DFT results

## Gd2FeI2 (space group P-3m1)
r²SCAN+rVV10 results
atomic volume: 31.3 Å^3/atom

## monoclinic lead copper oxide (Pb₄CuO₅) (space group No. 11)
r²SCAN results
formation energy: -1.11 eV atom⁻¹

## triclinic lithium cobalt iodide (Li₆Co₃I₁₄) (space group No. 2)
r²SCAN+rVV10 results
atomic volume: 29.3 Å^3/atom

## orthorhombic thulium nickel ruthenium boride (TmNi₃RuB₄) (space group No. 31)
GGA-PBE results
density ρ: 8.74 g/cm^3
formation energy with respect to competing phases: 48 meV/atom
electronic density of states at the Fermi level N(EF): 0.39 per eV per atom